Calculated properties

SnSiGe2 in Pmm2, Pb substituting for Sn (site 3 of 3), 25% Pb by DFT-LDA -> calculated gap between filled and empty levels 0.000 eV
Mg-Pd-Au compound Mg2PdAu6 in C2/m, monoclinic, (010) facet, 7.9 Å thin film by rev-vdW-DF2 (remark: doubtful) -> density of states within about 0.2 eV of the Fermi level 0.350 states/eV per atom
H2InAsO5 in P-1, triclinic, Si(As), substituted fraction x = 1/4 by DFT (PBEsol) -> calculated gap between filled and empty levels 0.363 eV
PtSi2 (platinum silicide) in Pnnm, orthorhombic, (001) facet, 12.5 Å thin film by HSE12+SOC -> density of states within about 0.2 eV of the Fermi level 0.307 states/eV per atom
Ga2AlAsSb2 in P2, monoclinic, Sn(Sb) (site 3 of 3), substituted fraction x = 1/8 by r2SCAN meta-GGA -> calculated gap between filled and empty levels 0.000 eV
Hf3ZrN2 in C2/m, neutral Zr vacancy, 36-atom cell, from the pure elements by DFT (PBEsol) -> formation energy 3.9 eV
Mg-Pt-Zn compound MgPt5Zn4 in P4/mmm, tetragonal by SevenNet-0 (machine-learned potential) -> shear modulus (Hill average) 30.33 GPa, Young's modulus (Hill average) 85.81 GPa, elastic constant C11 200.3 GPa, elastic constant C12 142.6 GPa, elastic constant C13 160.1 GPa, elastic constant C33 182.6 GPa
Ag10In3SnSb2 (silver indium tin antimonide) in Pm, monoclinic, In(Ag)^{0} (site 3 of 10), 32-site supercell by HSE06 hybrid DFT -> density of states within about 0.4 eV of the Fermi level 0.266 states/eV per atom